First-principles data

Compound & Space group & Case & Functional & Remark & Result \\
\hline
free-standing (011) slab of nonpolar orthorhombic (Pbcn) ZrO₂ with 8 cation layers & - & H₂O adsorbed on both surfaces at 3 per 38 Å² each, indexed to lattice parameters 5.0, 5.6 and 5.2 Å & r²SCAN+rVV10 & not checked against measurements; the Pbcn crystal isn't quite a minimum; sensitive to the arrangement of H & spacing between cation layers 7 and 8 (counted from the face with the higher vacuum level) 1.869 Å \\
amorphous SiO2 with 4.1 OH per nm² & - & reaction OH* + FC6H4NH2 → C6H5FN* + H2O, 1.45 nm² cell & ωB97M-V//r²SCAN+rVV10 & r2SCAN+rVV10 missed its lab check on barriers; one patch of a glass that a learned potential made; the slab has a lower form & activation barrier (from the adsorbed state) 1.70 eV; transition-state energy (relative to the separated reactants) 0.55 eV \\
pristine Cu(110) & - & reaction BuSH → SH* + C4H9* (BuSH = butanethiol), A = 1.08 nm², P = 10 Pa & transition-state theory on r²SCAN+rVV10 & this method missed its lab check on sticking probabilities; the product can fall back, so it assumes a further step that takes 1 s; with estimated vibrations & log10 of the net rate per site in s⁻¹, ignoring competing reactions (150 °C) 0.7; log10 of the net rate per site in s⁻¹, ignoring competing reactions (250 °C) 2.5; log10 of the net rate per site in s⁻¹, ignoring competing reactions (350 °C) 2.2; log10 of the net rate per site in s⁻¹, ignoring competing reactions (450 °C) 1.0 \\
GaInO₄Zn & P2/m & Li_Zn-V_In, cations ordered, In site, first shell of 6 O with mean distance 2.19 Å, m_tot = 1 μB at q = -1 and 2 μB at q = -2, metastable (not lowest-energy) state at q = -1 & hybrid DFT (HSE06) & may be a broken-symmetry spin state; one charge is never the lowest (negative U) & transition level above valence band (-1/-2) 0.88 eV; transition level below conduction band (-1/-2) 2.14 eV \\
amorphous Ta₂O₅ with 4.7 OH/nm² & - & bis(ethylcyclopentadienyl)ruthenium adsorbed on a full inhibitor layer of aniline (bound by aniline + OH* → C6H6N* + H2O; 3.9 per nm²), simulation cell cross-section 1.27 nm² & transition-state theory on r²SCAN+rVV10 & not checked against measurements; one patch of a glass that a learned potential made; the slab has a lower form; with estimated vibrations & Arrhenius activation energy of molecular desorption (250 °C) 0.60 eV; log10 of the prefactor of molecular desorption in s⁻¹ (250 °C) 18.2; log10 of the rate constant of molecular desorption in s⁻¹ (150 °C) 11.1; log10 of the rate constant of molecular desorption in s⁻¹ (250 °C) 12.5 \\
neutral Mg atom interacting with a neutral In atom in vacuum & - & lowest potential curve found, separated-atom asymptote set to zero & scalar-relativistic ωB97M-V & not checked against measurements & interaction energy (1.8 Å apart) 5.920 eV; interaction energy (2 Å apart) 2.996 eV; interaction energy (2.2 Å apart) 1.369 eV; interaction energy (2.4 Å apart) 0.489 eV; interaction energy (2.6 Å apart) 0.041 eV; interaction energy (2.8 Å apart) -0.165 eV \\
Ge₂Pt₃ & Cmcm & after r2SCAN structural relaxation, unit cell with a < c < b & r²SCAN + Boltzmann transport with a constant relaxation time & this method missed its lab check on Hall coefficients for a constant mean free path; a component's sign depends on the scattering that is assumed & ordinary weak-field Hall coefficient at 295 K (negative if electron-like) (field along a) -0.681 ×10⁻¹⁰ m³/C; ordinary weak-field Hall coefficient at 295 K (negative if electron-like) (field along b) -1.81 ×10⁻¹⁰ m³/C; ordinary weak-field Hall coefficient at 295 K (negative if electron-like) (field along c) -0.208 ×10⁻¹⁰ m³/C; ordinary weak-field Hall coefficient at 295 K (negative if electron-like) (averaged over directions) -0.899 ×10⁻¹⁰ m³/C \\
zinc-blende CdS & F4̄3m & point defect Siᵢ, μi = μi(pure element) for every species & r²SCAN with HSE06 band edges & a lower state may be missing; the guest may have taken a host atom's site; not checked against measurements & formation energy with Fermi level in mid gap 2.12 eV; most stable charge with Fermi level in mid gap 2 e \\